Simulation summary

compound & symmetry & case & functional & remark & result \\
\hline
amorphous HfO$_{2}$ with 6.7 F atoms/nm² & - & surface F atom (bonded to Hf; accepting an H bond from O; 1.6 Å below the adsorbate-free surface's top heavy atom) beside intact adsorbed H2O, coverage 0.84 per nm² & r2SCAN on r2SCAN+rVV10 geometries & one small patch, and a learned potential made the glass; the surface is metastable, as it has a lower form; a bond of the surface opens & Bader charge on F in the ground state -0.75 e; atoms-in-molecules (AIM) charge on F with the core vacancy present and its charge counted 0.02 e \\
Ta & Im-3m & randomly placed Mg atoms on Ta sites, 3.0 per 100 lattice sites & PBEsol & - & ρ$_{calc}$ 16.6 g cm⁻³; ΔV/V$_{0}$ vs. the defect-free crystal with equal site count (uncertainty ≥ 0.5 percentage points) 0.3 % \\
the fifth transition state in the aqueous cleavage of the Si-N bond of Si(NH2)2(OH)-NHSiH3 (a cluster model of silicon nitride) by water & - & 4 further explicit waters, in pure water, associative path; at this point: Si-N breaks & ωB97M-V/SMD//B3LYP-D4 & - & Wiberg index of the scissile Si–N bond to the leaving group 0.21; IAO atomic charge at the Si centre 1.78 e; intrinsic atomic orbital (IAO) charge of the departing nitrogen -0.97 e \\
adsorbed Ag monomer at a type-B step (triangular microfacet) on Al(111) & - & - & PBEsol & - & E(step foot) − E(terrace) -0.767 eV \\
H$_{2}$S-covered zinc-blende ZnS(110) (one molecule per topmost Zn, degree of dissociation into SH and H equal to 1/3) & - & band of the less bonded S-H stretch of hydrogen-bonded SH2 bonded to Zn (one mode per cell), 1.2 nm² cell & PBEsol & - & mean bond length ⟨r⟩ of the stretching bonds 1.393 Å \\
trimolybdenum silicide & Pm$\bar{3}$n & random substitution of molybdenum by fluorine, 6.2 per 100 lattice sites, or 8% of the Mo sites, atoms at rest, averaged over directions & LDA + Kubo-Greenwood on PBEsol geometries & many defects may have changed form on relaxing & ρ$_{res}$ 104 μΩ cm; specific residual resistivity of the defects ρ$_{0}$/c 17 μΩ cm per % of sites \\
gas-phase reaction In(CH$_{3}$O)$_{2}$(CH$_{3}$) + CH$_{3}$OH → In(CH$_{3}$O)$_{3}$ + CH$_{4}$ & - & - & transition-state theory with Eckart tunneling on ωB97M-V//ωB97X-D3(BJ) & this method missed its lab check on rates & log10(k$_{∞}$/cm³ molecule⁻¹ s⁻¹) at 100 °C -24.4; log10(k$_{∞}$/cm³ molecule⁻¹ s⁻¹) at 200 °C -22.5; log10(k$_{∞}$/cm³ molecule⁻¹ s⁻¹) at 300 °C -21.1; log10(k$_{∞}$/cm³ molecule⁻¹ s⁻¹) at 400 °C -20.1 \\
Nb(N(CH$_{3}$)$_{2}$)5 + H → Nb(CH$_{3}$NCH$_{2}$)(N(CH$_{3}$)$_{2}$)4 + H$_{2}$ in the gas phase & - & - & ωB97M-V//ωB97X-D3(BJ) & this method missed its lab check on transition metals' reaction enthalpies & Δ$_{r}$H(298 K) -121.7 kJ/mol; ΔG$_{rxn}$ (100 °C, 1 bar) -139.1 kJ/mol; ΔG$_{rxn}$ (200 °C, 1 bar) -142.9 kJ/mol; ΔG$_{rxn}$ (300 °C, 1 bar) -146.6 kJ/mol; ΔG$_{rxn}$ (400 °C, 1 bar) -150.1 kJ/mol \\
clean Si$_{0.5}$Ge$_{0.5}$(100)-p(2×2) with buckled dimers & - & F atom (bonded to Ge of the surface) of reacted NF3 (split into FN (on Ge and Si), F (on Si) and F (on Ge)), coverage 0.82 per nm² & r2SCAN+rVV10 & one random arrangement of the alloy; other products may be lower & d(F–Ge_surf) 1.75 Å; z − z(top heavy atom of the adsorbate-free surface) 0.9 Å \\
isolated Mg adatom on the bare TaC(100) surface & - & - & r2SCAN+rVV10 & - & nearest-neighbour distance to C at the saddle point for the most facile hop 2.71 Å; vertical distance above the clean surface's outermost atom at the saddle of the minimum-barrier hop 2.25 Å; Bader charge in the transition state (TS) of the easiest hop 0.75 e; adatom spin moment magnitude (Hirshfeld) at the lowest-barrier hopping saddle point 0.00 μB \\
a-GaZnO (Ga:Zn = 1:5) & - & Ga atom (bonded to 5 O; 3.37 Å from the defect) at interstitial H (charge -1; as H on metal; nearest metals Zn at 1.6 Å, Ga at 1.7 Å, Ga at 3.1 Å, Zn at 3.2 Å and Zn at 3.4 Å) & HSE06 on r2SCAN geometries & such values missed their lab check; a learned potential made the glass; usually not the lowest form at this charge & ⁷¹Ga quadrupole coupling C_Q (eQV_zz/h) -14.6 MHz \\
Ca-doped polar orthorhombic Hf$_{0.75}$Zr$_{0.25}$O$_{2}$ (Pca2₁) with Ca on 6.25% of cation sites and charge-compensating vacancies on 3.12% of O sites & - & stress-free, one quasi-random Hf23Zr7Ca2O62 cell, uniform polarization reversal with oxygen crossing the cation planes, through Pbcm & HSE06 on r2SCAN+rVV10 geometries & - & computed band-gap energy (at the transition state) 4.91 eV \\
subsurface interstitial O in stepped Ru(10$\bar{1}$5) & - & the most weakly bound atom of an adsorbed layer of 14.8 O atoms/nm² (15 per cell), with the others left on the surface, most stable site up to 2.15 Å deep & rev-vdW-DF2 & - & Δr$_{max}$ of the host atoms (due to all O in the cell) 1.14 Å; host-lattice strain energy per cell due to all O atoms 4.27 eV \\
zincblende silicon carbide & - & gallium substitutional on carbon, charge +1, 2 unpaired electrons & r²SCAN & rough, as its electronic state depends on the k-points & on-site spring constant k$_{min}$ of gallium in the most compliant direction 14.4 eV/Å²; middle eigenvalue of the on-site force-constant matrix of Ga 14.4 eV/Å²; largest eigenvalue of the on-site force-constant matrix of Ga 24.5 eV/Å² \\
the reaction CoCp(CO)2(g) + 5/2 SiH2I2(g) → CoSi2(s) + CpH(g) + 1/2 SiI2(g) + 2 CO(g) + 4 HI(g) & - & - & r2SCAN+rVV10//rev-vdW-DF2 & this method missed its lab check, putting depositions too far uphill & reaction energy without zero-point or thermal corrections 3.66 eV; free energy of reaction, ΔG$_{r}$, at 200 °C and a partial pressure of 1 bar for each gas 0.94 eV; free energy of reaction, ΔG$_{r}$, at 300 °C and a partial pressure of 1 bar for each gas 0.42 eV; free energy of reaction, ΔG$_{r}$, at 400 °C and a partial pressure of 1 bar for each gas -0.08 eV \\
In$_{2}$O$_{3}$ in the amorphous state & - & O atom (neighbours In at 2.06 Å (which has 5 O), In at 2.07 Å (5 O), In at 2.07 Å (6 O); 2.51 Å from the defect) at an O vacancy (charge 0; the missing O was bonded to 4 In; nearest metals In at 1.9 Å, In at 2.0 Å, In at 2.4 Å, In at 2.5 Å and In at 3.6 Å) & r2SCAN with a full core hole & such values missed their lab check; a learned potential made the glass; it may ionize in a larger cell & chemical shift of the O K absorption edge onset vs. the same atom with the defect absent -0.08 eV; O K-edge XAS spectral centroid relative to that of the same atom in the absence of the defect -0.07 eV \\